{"compound": "GaAu2BaSi", "space_group": "Cmme, No. 67", "system": "Ni on the Au site (4-fold site), 1 in 12", "method": "PET-OMat-S (machine-learned potential)", "substitution energy [eV]": 0.4}
{"compound": "Sr4GeS5", "space_group": "I4, No. 79", "system": "neutral vacancy on the S sublattice (5-fold site), 40-atom cell, from the pure elements", "method": "DFT-HSE06", "formation energy [eV]": 3.7}
{"compound": "kesterite SnZnCu2S4", "system": "Ni on the Zn site, 1 in 4", "method": "PBEsol+DMFT", "largest lasting moment of a d shell in the paramagnet [μB]": 0.685, "largest instantaneous moment of a d shell [μB]": 1.040}
{"compound": "In2Pd8La", "space_group": "P-1, No. 2", "system": "Ni on the Pd site (site 4 of 4), 1 in 24", "method": "DFT-PBEsol", "substitution energy [eV]": 0.9}
{"compound": "Ca4CuAg3Te4F4", "space_group": "I-42m", "method": "SOGGA11-X", "theoretical band gap [eV]": 3.9}
{"compound": "Cs2SeCl6(110) slab", "space_group": "Fm-3m, No. 225", "system": "10.9 Å film", "method": "MS0", "electron affinity [eV]": 3.7}
{"compound": "Nb2Ta2C3", "system": "(11-20)-cut slab, about 8 Å thick (on the ordered crystal's own axes), with V for the outermost Ta", "method": "DFT-HSE06", "theoretical band gap [eV]": 0.0}
{"compound": "Hg2AgYb3Ge3", "space_group": "Amm2, No. 38", "method": "MACE-MPA-0 (machine-learned potential)", "bulk modulus [GPa]": 58}